Computed values

Task: estimate the r2SCAN result for hafnium oxide [P2₁/c] (baddeleyite structure, axes a < b < c, β = 100°, in compression along [001], other stresses relaxed) (remark: the structure may change to another form before the highest stress; past the first instability in r2SCAN).
Answer: transverse strain (along [010], at 26% compressive strain) 6.9 %, transverse strain (along [010], at 27% compressive strain) 7.8 %, transverse strain (along [010], at 28% compressive strain) 8.7 % and transverse strain (along [010], at 30% compressive strain) 10.3 %

Q: What does r²SCAN+rVV10//rev-vdW-DF2 give for zinc iodide [I4₁/acd] (remark: not checked against measurements)?
A: The harmonic free energy of formation at 200 °C (from solid Zn and I2 gas at 1 bar) is -0.680 eV/atom, the harmonic free energy of formation at 300 °C (from solid Zn and I2 gas at 1 bar) is -0.629 eV/atom and the harmonic free energy of formation at 400 °C (from solid Zn and I2 gas at 1 bar) is -0.579 eV/atom.

Q: What does r²SCAN+rVV10 give for the AlN (0001) face bearing NH₃ on one in four first-layer Al atoms and NH₂ on all the others, once Br has displaced 9.0 NH₂/nm² (1.00 nm² cell) (remark: a rebuilt layer, which a real surface needn't reach; the polar slab has an unscreened field)?
A: The shift of the vacuum level from the unmodified surface (against the potential deep in the slab) is 2.53 eV.

Task: estimate the r2SCAN result for an In atom (bonded to 5 O; 3.69 Å from the defect) at interstitial H (charge -1; as H on metal; nearest metals Ga at 1.6 Å, Zn at 2.0 Å, Ga at 2.8 Å, In at 3.0 Å and Ga at 3.3 Å) in non-crystalline InGaZnO₄ (remark: not checked against measurements; a learned potential made the glass; usually not the lowest form at this charge; includes a lasting rearrangement of the glass; without the cell's charged background, about 0.2 eV higher per unit of positive charge; with the core hole its sign may differ).
Answer: initial-state In 1s binding-energy shift (relative to its element's mean in the defect-free film) 0.10 eV and initial-state In 1s binding-energy shift (relative to the same atom without the defect) -0.06 eV

Task: estimate the r²SCAN+rVV10 result for the etch step (*O)2SiF2 + H2O(g) → (*O)SiF2(OH) + *OH (H2O breaking the Si-O back bond) on α-quartz SiO₂(0001) with 9.7 × 10¹⁴ F atoms/cm² (1.44 nm² cell).
Answer: Si-O distance at the transition state (a bond that the reaction forms) 1.74 Å, O-H distance at the transition state (a bond that the reaction forms) 1.29 Å, O-H distance at the transition state (a bond that the reaction breaks) 1.15 Å, Si-O distance at the transition state (a bond that the reaction breaks) 2.00 Å and lower bound on the transition state's imaginary frequency 872 cm-1

Task: estimate the optB88-vdW//rev-vdW-DF2 result for Ta(CH3O)2 adsorbed on Al-terminated Al3Ta(110) (remark: the same calculation in rev-vdW-DF2 missed its lab check).
Answer: formation energy (against Ta(s), CH4(g), H2O(g) and H2(g)) 0.23 eV

Task: estimate the transition-state theory on PBE0-D3(BJ) with Lindemann falloff result for the gas-phase reaction Al(CH2CHCH2)(CH3)2 → AlH(CH3)2 + CH2CCH2 (remark: the same calculation in ωB97M-V missed its lab check on main-group rates; the saddle lies below the separated products; a bond opens before this saddle, over an unknown barrier).
Answer: log10 of an upper bound on the rate constant in s⁻¹ (300 °C, in 100 Pa of N2) -3.8

Q: What does PBEsol on HSE06 geometries give for an N dangling bond (backed by two Si) (charge -1; 0.3 Å into the amorphous Si3N4 from the interface; nearest its centre are N at 0.0 Å, Si at 1.6 Å and Si at 1.6 Å) in a stack of Si₃N₄/Si(001) interface (remark: atoms' shifts narrowly missed their lab check; one small model of the interface)?
A: The initial-state N 1s binding-energy shift caused by the defect (one atom 3.4 Å from the defect's centre, the lower in value of 2 sorts there) is -0.52 eV, the initial-state N 1s binding-energy shift caused by the defect (one atom 3.4 Å from the defect's centre, the higher in value of 2 sorts there) is -0.33 eV, the initial-state Si 2p binding-energy shift caused by the defect (mean over 2 atoms 3.4 Å from the defect's centre) is -0.40 eV and the initial-state N 1s binding-energy shift caused by the defect (one atom 3.7 Å from the defect's centre) is -0.37 eV.

Task: estimate the r²SCAN with HSE06 band edges result for the point defect Ruᵢ in PZT 50/50 [R3m] (with the pure elements as reservoirs) (remark: a lower state may be missing; not checked against measurements).
Answer: formation energy with Fermi level in mid gap 2.28 eV and most stable charge with Fermi level in mid gap 2 e

Q: What does transition-state theory on rev-vdW-DF2//r²SCAN+rVV10 give for the reaction OH* + AcOH → OAc* + H2O (AcOH = acetic acid) on β-Si₃N₄(0001) surface with OH and NH densities of 6.0 and 6.0 nm⁻², respectively (1.50 nm² cell, gas at 10 Pa) (remark: this method missed its lab check on sticking probabilities; the slab has a lower form)?
A: The Arrhenius activation energy of the reaction from the adsorbed state (250 °C) is 1.59 eV, the log10 of the rate constant of the reaction from the adsorbed state in s⁻¹ (250 °C) is -3.8, the log10 of the reverse rate constant in s⁻¹ (250 °C) is 1.8 and the log10 of the reaction probability per collision (250 °C) is -14.5.

Task: estimate the HISS result for an interstitial O2 molecule in amorphous In-Ga-Zn oxide (In:Ga:Zn = 1:1:4) (at a site beside a void where it rests at charge 0 as a triplet O2 molecule, with O bonded to Zn at 2.41 Å, and O bonded to Zn at 2.22 Å, Fermi level at the conduction band minimum, against O2 gas) (remark: a learned potential made the glass; not checked against measurements, and a related check on crystals missed; without dispersion; one site in one model).
Answer: formation energy (charge 0) 0.78 eV, formation energy (charge -1) -0.72 eV and formation energy (charge -2) -1.01 eV

Task: estimate the a collision-limit estimate on PBE0-D3(BJ) result for the gas-phase reaction Al(NMe2)3 → Al(NMe2)2 + NMe2 (remark: not checked against measurements).
Answer: log10 of an upper bound on the high-pressure rate constant in s⁻¹ (200 °C) -19.6, log10 of an upper bound on the high-pressure rate constant in s⁻¹ (300 °C) -12.7 and log10 of an upper bound on the high-pressure rate constant in s⁻¹ (400 °C) -7.8

Q: What does r²SCAN-D4//ωB97X-D3(BJ) give for gaseous ZnCl(OiPr) (name: chloro(isopropoxo)zinc) (remark: not checked against measurements; the ion is at best metastable)?
A: The adiabatic ionization energy is 9.14 eV.

Task: estimate the transition-state theory on HSE06-D3(BJ)//r²SCAN+rVV10 result for the reaction [C2H3O2]* + Ru(tmm)(CO)3 → [C2H3O2]Ru(tmm)(CO)2* + CO (Ru(tmm)(CO)3 = tricarbonyl(trimethylenemethane)ruthenium) at a full inhibitor layer of acetic acid (bound by AcOH + OH* → C2H3O2* + H2O; 4.1 per nm²) on amorphous TiO₂ surface with an OH density of 4.1 nm⁻² (1.46 nm² cell, gas at 10 Pa) (remark: not checked against measurements; an unconfirmed saddle; one patch of a glass that a learned potential made; with estimated vibrations).
Answer: log10 of the net rate per site in s⁻¹, ignoring competing reactions (150 °C) -14.5, log10 of the net rate per site in s⁻¹, ignoring competing reactions (250 °C) -11.9 and log10 of the net rate per site in s⁻¹, ignoring competing reactions (350 °C) -10.1

Task: estimate the r²SCAN-D4//ωB97X-D3(BJ) result for the gas-phase dissociative electron attachment e⁻ + SiMe2Br → SiMeBr + CH3⁻ (remark: not checked against measurements).
Answer: thermochemical threshold energy at 0 K 2.63 eV

Task: estimate the r²SCAN+rVV10 result for the band of the bend of SiH bonded to three Si (2 modes per cell) at the reacting site after the step Si-H* + HfCp(NMe2)3 → Si-Hf(C5H5)(NMe2)2* + HNMe2 on H–Si(100)(2×1) with one Si–H bond per dimer atom (1.2 nm² cell) (remark: not checked against measurements; this method's intensities are noisy on Si and Ge, and weak ones by twofold or more; the product may have lower forms).
Answer: infrared intensity (per cell, field normal to the surface) 0.2 km/mol

Q: What does HISS give for an O vacancy near the interface of HfO₂ on SiO₂ on Si(001) (1.1 Å into the amorphous HfO2 from interface 2, the first interface of SiO2 with HfO2, at a site bonded to 3 Hf, Fermi level at the VBM of Si, against O2 molecules) (remark: one site in one model; not converged with the cell's size; a lower structure may be missing; not checked against measurements)?
A: The formation energy (charge +2) is 4.80 eV.

Task: estimate the PBEsol result for Ba-doped antipolar orthorhombic Pbca HfO₂ with 3.12% Ba on the cation sites and 1.56% charge-compensating O vacancies on the O sites (clamped to the polar phase's (111) plane at -3% biaxial strain, in its own lowest orientation, one quasi-random Hf31BaO63 cell) (remark: not checked against measurements).
Answer: computed band gap (counting any defect levels) 4.0 eV

Task: estimate the rev-vdW-DF2 result for the dissociation of Mo(NH₂)I₃* into MoI₃* and NH₂* on Mo/N-terminated β-Mo₂N(001) (remark: this method missed its lab check; the program warned about an electronic state; close to its periodic image, so may depend on the cell's size; further bonds break past the saddle).
Answer: activation barrier from the adsorbed reactant 1.22 eV

Q: What does r²SCAN-D4//ωB97X-D3(BJ) give for the gas-phase dipolar dissociation e⁻ + VCl → V⁺ + Cl⁻ + e⁻ (remark: not checked against measurements)?
A: The thermochemical threshold energy at 0 K is 7.74 eV.

Task: estimate the HSE06 on r²SCAN+rVV10 geometries result for HfO₂ in the polar orthorhombic Pca2_1 structure doped with Si at 3.12% of cation sites and containing uncompensated O vacancies at 3.12% of O sites (stress-free, one quasi-random Hf31SiO62 cell, uniform polarization reversal through the tetragonal structure) (remark: the tetragonal structure is distorted).
Answer: computed band gap (at the transition state) 2.3 eV

Task: estimate the HSE06 on r²SCAN geometries result for an O atom (bonded to 4 In; 3.62 Å from the defect) at an O vacancy holding one H (charge -1; as H on metal; the missing O was bonded to 3 In and 1 Zn; nearest metals In at 1.7 Å, Zn at 2.1 Å, In at 2.5 Å, In at 2.6 Å and In at 3.4 Å) in In-Ga-Zn oxide (amorphous, 5:1:3 metal atomic ratio) (remark: such values missed their lab check; a learned potential made the glass; it may ionize in a larger cell; metals trap two of the electrons, and in HSE06 such forms are almost never as stable as charge +1).
Answer: quadrupole coupling C_Q of ¹⁷O 1.21 MHz

Task: estimate the r2SCAN result for a Zn atom (bonded to 3 O; to 4 O without the defect; 2.43 Å from the defect) at an O vacancy holding one H (charge +1; as H on metal; the missing O was bonded to 1 In and 2 Zn; nearest metals Zn at 1.9 Å, In at 2.1 Å, Zn at 2.4 Å, Zn at 3.0 Å and Zn at 3.0 Å) in In-Ga-Zn oxide (amorphous, 1:3:6 metal atomic ratio) (remark: such values missed their lab check; a learned potential made the glass).
Answer: quadrupole coupling C_Q of ⁶⁷Zn 56.6 MHz and field-gradient asymmetry η 0.22

Task: estimate the LDA result for Bi-doped polar orthorhombic HfO₂ (Pca2₁) with Bi on 6.25% of cation sites and charge-compensating vacancies on 1.56% of O sites (stress-free, one quasi-random Hf30Bi2O63 cell, uniform polarization reversal with oxygen crossing the cation planes, through Pbcm) (remark: the same calculation in r2SCAN+rVV10 missed its lab check; real films switch at far lower fields).
Answer: intrinsic coercive field from the path's steepest slope (forward) 19.6 MV/cm and intrinsic coercive field from the path's steepest slope (backward) 17.0 MV/cm

Q: What does HSE06-D3//r²SCAN+rVV10 give for iPrOH adsorbed on amorphous Al2O3 with 7.2 OH per nm² (coverage 0.90 per nm², intact) (remark: not checked against measurements; one small patch, and a learned potential made the glass; the surface is metastable, as it has a lower form)?
A: The adsorption energy (negative if bound) is -1.19 eV.

Q: What does PBE0-D3(BJ)//ωB97X-D3(BJ) give for the gas-phase dissociative ionization e⁻ + SnF2Cl → SnF2⁺ + Cl + 2 e⁻ (remark: not checked against measurements)?
A: The thermochemical threshold energy at 0 K is 12.60 eV.

Task: estimate the HSE06-D3//r²SCAN+rVV10 result for Ga(NMe2)3 adsorbed on bare wurtzite ZnO(10-10) (coverage 0.75 per nm², intact) (remark: not checked against measurements; counts from the monomer, though the vapour can be largely dimers).
Answer: adsorption energy (negative if bound) -3.41 eV

Q: What does r²SCAN+rVV10 give for a free-standing (101) film of 8 cation layers cut from polar orthorhombic (Pca21) ZrO2 (polar axis c, with 1 × (O replaced by 2 F) on each face per 37 Å² cell, faces named by its polarization as cut) (remark: not checked against measurements; the film left that phase as it relaxed, and what it became depends on the search)?
A: The change from the bulk in the spacing between cation layers 7 and 8 (counted from the polarization's positive face) is -18.1 %.

Task: estimate the ωB97M-V//ωB97X-D3(BJ) result for the gas-phase dissociative ionization e⁻ + AlHI → AlI + H⁺ + 2 e⁻ (remark: not checked against measurements).
Answer: thermochemical threshold energy at 0 K 14.87 eV

Q: What does optB88-vdW//rev-vdW-DF2 give for the reaction Cu(hfac)* + O* → Cu* + CF3C(O)2CHC(CF3)O* on Cu(111) (hfac: hexafluoroacetylacetonate) (remark: the same calculation in rev-vdW-DF2 missed its lab check; the saddle is only one stage's, and another may be higher; DFT didn't follow the whole path)?
A: The activation barrier from the separately adsorbed reactants is 0.56 eV.

Q: What does r²SCAN+rVV10 with HSE06 band edges give for the point defect Si_P in zinc-blende indium phosphide [F4̄3m] (in the growth that favours it most, with chemical potentials relative to the elements of 0 eV for Si and -0.71 eV for P) (remark: not checked against measurements)?
A: The formation energy with Fermi level at valence band top (charge 0) is 1.57 eV, the formation energy with Fermi level at valence band top (charge -1) is 1.76 eV and the formation energy with Fermi level in mid gap is 1.06 eV.

Q: What does ωB97M-V//ωB97X-D3(BJ) give for the gas-phase dissociative electron attachment e⁻ + Nb(NEt2)2 → Nb(NEt2)⁻ + NEt2 (remark: not checked against measurements)?
A: The thermochemical threshold energy at 0 K is 3.06 eV.